First-principles data

rev-vdW-DF2 predicts that the (0001) surface of α-gallium oxide (4.5 Å thick film) (remark: doubtful: it includes the strain energy of another functional's geometry) has a surface energy γ of 1.34 J m⁻².

r²SCAN predicts that a film with its surfaces parallel to the (11-20) planes of PbTh (ca. 9 Å thick, outermost lead exchanged for indium) has a DOS near E<sub>F</sub> (about ±0.2 eV) of 1.036 states/eV per atom.

PBE gives Al<sub>2</sub>ScYN<sub>4</sub> (Pmm2, No. 25) a CBM effective mass of 0.35 m_0.

LDA predicts that a 2D form of Pt<sub>2</sub>TiZrSe<sub>4</sub>Te<sub>4</sub> (remark: doubtful: it includes the strain energy of another functional's geometry) has a mixing enthalpy ΔH<sub>mix</sub> with respect to TiPtSe<sub>2</sub>Te<sub>2</sub> and ZrPtSe<sub>2</sub>Te<sub>2</sub> in the same 2D structure of 3.397 meV per atom.

r²SCAN predicts that Sc4InN5 (I4/mmm) has a volume of 11.7 Å³ per atom.

r²SCAN predicts that a sheet of WMoO6 (Pm) (1 layer) (remark: doubtful: it includes the strain energy of another functional's geometry) has a formation energy from the elements of -2.13 eV/atom.

r²SCAN gives a neutral O interstitial (O<sub>i</sub>) in ZnRu<sub>2</sub>Ge (P4/mmm, No. 123) (cell size N<sub>atoms</sub> = 32) a DOS near E<sub>F</sub> (about ±0.4 eV) of 0.689 states/eV per atom.

PET-OMat-S (machine-learned potential) predicts that a neutral Sb antisite on the Bi site (SbBi) (site 2 of 3) in a sheet of Bi<sub>3</sub>SbTe<sub>6</sub> (20-atom supercell, referenced to the pure elements) has a defect formation enthalpy ΔH<sub>f</sub> of 0.23 eV.

r²SCAN gives the (100) surface of CoIrSi<sub>2</sub> (P2<sub>1</sub>, No. 4) (9.2 Å thick film) (remark: doubtful: it includes the strain energy of another functional's geometry) a surface energy γ of 2.29 J m⁻².

PBEsol predicts that Bi<sub>2</sub>Sn<sub>2</sub>Ni<sub>3</sub> (C2/m, No. 12) has a closest atom–atom distance of 2.597 Å.

PBEsol predicts that Al2Ga2P3As (Amm2) has a CBM effective mass of 0.38 m_0.

PBE gives a (110) film of KF (about 11 Å thick) an electron affinity of 0.90 eV.

LDA predicts that a neutral H interstitial (H<sub>i</sub>) in ordered TiS<sub>0.5</sub>Se<sub>1.5</sub> (P3m1, No. 156) (24-atom supercell, referenced to the pure elements) (remark: doubtful: it includes the strain energy of another functional's geometry) has a defect formation enthalpy ΔH<sub>f</sub> of 0.36 eV.

PBEsol predicts that the (11-20) surface of WVCN (R3m, No. 160) (4.5 Å thick film) has a surface energy γ of 2.68 J m⁻².

PBE gives Mo<sub>2</sub>CuLi<sub>2</sub>O<sub>8</sub> (P-1, No. 2) (remark: doubtful) a calculated band gap of 0.53 eV. In experiments on Mo2CuLi2O8 (phase not stated), the band gap is 1.54 eV (powder, n-type).

LDA gives cuprite-type Ag2O (Pn-3m) an a-axis length of 4.637 Å, a mass density of 7.719 g/cm3, an average nearest-neighbour interatomic distance of 2.008 Å and a closest atom–atom distance of 2.008 Å. In the lab, it shows a = 4.74 Å (C3 (cuprite type), diffraction) and a density of 7.22 g/cm³ (cubic, 298 K).

rev-vdW-DF2 gives CdSnCl4 (C2/m) an a-axis length of 11.65 Å, a b-axis length of 4.007 Å, a c of 7.135 Å, a mass density of 3.804 g/cm3, an average nearest-neighbour interatomic distance of 2.699 Å and a conventional unit-cell parameter β of 102.3 deg.

PBEsol gives the (110) surface of cesium telluride (Pnma, No. 62) (9.7 Å thick film) an electron affinity of 1.45 eV. In experiments on Cs2Te (Pnma), the electron affinity is 0.2 eV (p-type).

PBEsol predicts that Al on the Si site (AlSi) (site 2 of 2) in palladium silicide (P31m, No. 157) (site fraction 1/9) (remark: doubtful) has a ΔE<sub>sub</sub> of 0.19 eV.

WC predicts that the (110) surface of α-tin (Fd-3m, No. 227) (film thickness: 18.8 Å, termination: H) has a work function φ of 4.40 eV.

AM05 predicts that the (11-20) surface of RhTi (R-3m, No. 166) (10.2 Å thick film) has a surface energy γ of 2.13 J m⁻².

HSE06@PBE gives the (10-10) surface of wurtzite boron phosphide (P6<sub>3</sub>mc, No. 186) (11.0 Å thick film) an electron affinity of 4.11 eV.

LDA gives the (100) surface of TiW (Cmmm) (6.3 Å film) a work function φ of 4.06 eV.

PET-OMat-S (machine-learned potential) gives the (11-20) surface of ordered Mg<sub>0.5</sub>Zn<sub>0.5</sub>O (R-3m, No. 166) (7.6 Å thick film) a surface energy γ of 1.71 J m⁻².